2H epsilon-gallium(II) selenide, 2D form, 1 layer by LDA => conduction band minimum below the vacuum level 3.90 eV [experimental value: GaSe (phase not stated): electron affinity = 3.35 eV]